Calculated properties

| compound | symmetry | functional | remark | formation enthalpy [eV atom⁻¹] | measured |
|---|---|---|---|---|---|
| Mo-Ru-Ir-Rh compound Mo2Ru3Ir2Rh | Amm2 | HSE06 hybrid DFT | - | -0.3 | - |
| TaGe (tantalum germanide) | Pnma | DFT-LDA | doubtful: it includes the strain energy of another functional's geometry | -0.1 | - |
| Na2ThAs2 (sodium thorium arsenide) | P-3m1 | DFT (PBEsol) | - | -0.8 | - |
| Ti-W-Zn compound Ti3W2Zn | Cmmm | MACE-MPA-0 (machine-learned potential) | - | -0.1 | - |
| NbHfCN | R3m | r2SCAN meta-GGA | - | -1.3 | - |
| TaV2N (tantalum vanadium nitride) | C2/m | RPA@r2SCAN | - | -0.7 | - |
| Mg-Pt-Al compound Mg2PtAl | P63/mmc | DFT (PBEsol) | - | -0.7 | - |
| InGa3Te3S | P3m1 | rVV10 | - | -0.4 | - |
| Ca-Zn-Al compound CaZn3Al | I4mm | DFT-LDA | doubtful: it includes the strain energy of another functional's geometry | -0.2 | - |
| Hf-Nb-Mo compound HfNbMo3 | R3m | r2SCAN meta-GGA | - | -0.1 | - |
| HgF2 (mercury(II) fluoride) | Fm-3m | HSE06 hybrid DFT | - | -1.5 | formation enthalpy = -405 kJ/mol (298 K) |
| MgHgS2 (magnesium mercury sulfide) | C2/m | PET-MAD-S 1.6 (machine-learned potential) | - | -0.9 | - |
| Nb-Ta-Mo compound NbTaMo4 | Cmmm | HSE06 hybrid DFT | - | -0.2 | - |
| Rb2SnHg2Te4 | C2/m | PET-OMAD-S (machine-learned potential) | - | -0.5 | - |
| Ba2AuAs | Fm-3m | RPA@r2SCAN | - | -1.1 | - |
| RbAlBr6 (rubidium aluminum bromide) | P1 | vdW-DF3-opt1 | - | -1.3 | - |